When Sc5ZrC4 [C2/m] is calculated with r²SCAN, the compression modulus is 118 GPa. When LiGeSbSe3 [P21/c] is calculated with r2SCAN+rVV10, the compression modulus is 27 GPa. When SrRh4Sb12 [Im-3] is calculated with r²SCAN, the compression modulus is 92 GPa. When NaBaRhH6 [F-43m] is calculated with r²SCAN, the compression modulus is 35 GPa.